DFT results

## Hf1 Ni1 Y1 (100) (P4/nmm), t_film = 13.3 Å
DFT-r2SCAN results
work function: 3.26 eV

## Al5 Co1 Cu2 Rh2 (Amm2)
DFT-PBEsol results
E_f: -0.63 eV per atom

## C2 O1 Zr3 (C2/m), N_O, 1 out of 6
DFT-HSE06 results
energy of substitution: 1.76 eV

## Ni7 Sn1 (Fm-3m), Mn_Ni (next to 12 Ni), 1 out of 28
DFT-PBEsol results
remark: doubtful
total spin magnetic moment of the cell: 10.94 μB